{"formula": "amorphous ternary oxide containing gallium and zinc in a mole ratio of 2 to 1", "case": "O atom (bonded to 1 Ga and 2 Zn; 3.51 Å from the defect) at interstitial H (charge -1; as H on metal; nearest metals Ga at 1.6 Å, Zn at 2.5 Å, Zn at 3.0 Å, Zn at 3.1 Å and Zn at 3.2 Å)", "xc": "LAK on r²SCAN geometries", "remark": "such values missed their lab check; a learned potential made the glass; usually not the lowest form at this charge", "quadrupole coupling C_Q of ¹⁷O [MHz]": 3.53}
{"formula": "amorphous ternary oxide containing gallium and zinc in a mole ratio of 1 to 1", "case": "O atom (bonded to 3 Ga and 1 Zn; to 2 Ga and 1 Zn without the defect; 2.47 Å from the defect) at an O vacancy holding one H (charge -1; as H on metal; the missing O was bonded to 2 Ga and 1 Zn; nearest metals Zn at 1.7 Å, Ga at 1.9 Å, Zn at 2.5 Å, Zn at 3.0 Å and Ga at 3.1 Å)", "xc": "HSE06 on r²SCAN geometries", "remark": "such values missed their lab check; a learned potential made the glass; metals trap two of the electrons; includes a lasting rearrangement of the glass; the sign means little, as η is near 1", "quadrupole coupling C_Q of ¹⁷O [MHz]": -3.76}
{"formula": "amorphous ternary oxide containing indium and gallium in a mole ratio of 2 to 1", "case": "O atom (bonded to 3 In and 1 Ga; 3.28 Å from the defect) at an O vacancy (charge 0; the missing O was bonded to 3 In; nearest metals In at 1.7 Å, In at 2.0 Å, In at 2.2 Å, In at 3.2 Å and In at 3.3 Å)", "xc": "HSE06 on r²SCAN geometries", "remark": "such values missed their lab check; a learned potential made the glass", "quadrupole coupling C_Q of ¹⁷O [MHz]": 3.55}
{"formula": "amorphous In-Ga-Zn oxide (In:Ga:Zn = 1:2:1)", "case": "O atom (bonded to 2 Ga and 1 Zn; 3.64 Å from the defect) at interstitial H (charge -1; as a hydroxyl; nearest metals Ga at 2.5 Å, In at 2.7 Å, In at 3.0 Å, Ga at 3.1 Å and Zn at 3.1 Å)", "xc": "r²SCAN", "remark": "such values missed their lab check; a learned potential made the glass; it may ionize in a larger cell; metals trap two of the electrons, and in HSE06 such forms are almost never as stable as charge +1", "quadrupole coupling C_Q of ¹⁷O [MHz]": 5.15, "field-gradient asymmetry η": 0.37}
{"formula": "amorphous In-Ga-Zn oxide (In:Ga:Zn = 4:1:1)", "case": "O atom (bonded to 4 In; 3.60 Å from the defect) at an O vacancy holding one H (charge -1; as H on metal; the missing O was bonded to 4 In; nearest metals In at 1.9 Å, In at 1.9 Å, In at 2.2 Å, In at 2.7 Å and In at 3.9 Å)", "xc": "r²SCAN", "remark": "such values missed their lab check; a learned potential made the glass; it may ionize in a larger cell; metals trap two of the electrons, and in HSE06 such forms are almost never as stable as charge +1; the sign means little, as η is near 1", "quadrupole coupling C_Q of ¹⁷O [MHz]": -3.16, "field-gradient asymmetry η": 0.91}
{"formula": "amorphous In-Ga-Zn oxide (In:Ga:Zn = 4:2:3)", "case": "O atom (bonded to 1 In and 3 Ga; 2.80 Å from the defect) at an O vacancy with one H 2.8 Å away (charge -1; as H on metal; the missing O was bonded to 3 In; the metals nearest to the vacant site are In at 1.9 Å, In at 2.0 Å, In at 2.5 Å, In at 3.1 Å and In at 3.2 Å)", "xc": "LAK on r²SCAN geometries", "remark": "such values missed their lab check; a learned potential made the glass; metals trap two of the electrons, and in HSE06 such forms are almost never as stable as charge +1", "quadrupole coupling C_Q of ¹⁷O [MHz]": -3.43}
{"formula": "amorphous ternary oxide containing gallium and zinc in a mole ratio of 1 to 2", "case": "O atom (bonded to 4 Zn; 3.31 Å from the defect) at an O vacancy holding one H (charge +1; as H on metal; the missing O was bonded to 1 Ga and 2 Zn; nearest metals Ga at 1.8 Å, Zn at 1.9 Å, Zn at 2.4 Å, Zn at 3.3 Å and Zn at 3.4 Å)", "xc": "r²SCAN", "remark": "such values missed their lab check; a learned potential made the glass", "quadrupole coupling C_Q of ¹⁷O [MHz]": -1.80, "field-gradient asymmetry η": 0.58}
{"formula": "amorphous indium gallium zinc oxide with an atomic ratio of In:Ga:Zn = 3:2:1", "case": "O atom (bonded to 2 In and 1 Zn at 1.96 to 2.12 Å), defect-free quenched configuration #3", "xc": "LAK on r²SCAN geometries", "remark": "such values missed their lab check; a learned potential made the glass", "quadrupole coupling C_Q of ¹⁷O [MHz]": 4.89}
{"formula": "amorphous indium gallium zinc oxide with an atomic ratio of In:Ga:Zn = 3:1:2", "case": "O atom (bonded to 3 In and 1 Zn; 3.94 Å from the defect) at an O vacancy holding two H (charge 0; as two H on metals; the missing O was bonded to 2 In, 1 Ga and 1 Zn; nearest metals In at 2.0 Å, In at 2.2 Å, Ga at 2.3 Å, Zn at 2.8 Å and Ga at 3.3 Å)", "xc": "LAK on r²SCAN geometries", "remark": "such values missed their lab check; a learned potential made the glass; includes a lasting rearrangement of the glass", "quadrupole coupling C_Q of ¹⁷O [MHz]": 1.42}
{"formula": "amorphous ternary oxide containing indium and gallium in a mole ratio of 1 to 2", "case": "O atom (bonded to 2 In and 2 Ga; 3.41 Å from the defect) at interstitial H (charge +1; as a hydroxyl; nearest metals Ga at 2.5 Å, In at 2.6 Å, Ga at 2.6 Å, In at 2.7 Å and In at 2.9 Å)", "xc": "LAK on r²SCAN geometries", "remark": "such values missed their lab check; a learned potential made the glass", "quadrupole coupling C_Q of ¹⁷O [MHz]": 1.07}
{"formula": "reduced-density amorphous InGaZnO₄ (ρ = 5.53 g cm⁻³)", "case": "O atom (of a hydroxyl; neighbours In at 2.18 Å (which has 6 O), In at 2.25 Å (6 O); H at 0.967 Å; 0.97 Å from the defect) at interstitial H (charge +1; as a hydroxyl; nearest metals In at 2.7 Å, In at 2.8 Å, In at 3.0 Å, Ga at 3.2 Å and Ga at 3.3 Å)", "xc": "LAK on r²SCAN geometries", "remark": "such values missed their lab check; a learned potential made the glass; includes a lasting rearrangement of the glass", "quadrupole coupling C_Q of ¹⁷O [MHz]": -7.08, "field-gradient asymmetry η": 0.40}
{"formula": "amorphous In-Ga-Zn oxide (In:Ga:Zn = 1:4:1)", "case": "O atom (bonded to 1 In and 2 Ga at 1.84 to 2.12 Å), defect-free, quenched sample 6", "xc": "LAK on r²SCAN geometries", "remark": "such values missed their lab check; a learned potential made the glass; the sign means little, as η is near 1", "quadrupole coupling C_Q of ¹⁷O [MHz]": 4.11}